DFT results

PET-OMat-S (machine-learned potential) predicts that CsNaHgS₂ [No. 119] has a V/N of 29.2 Å³/atom.

PET-MAD-S 1.6 (machine-learned potential) predicts that NaAgSe [No. 194] has a V/N of 22.5 Å³/atom.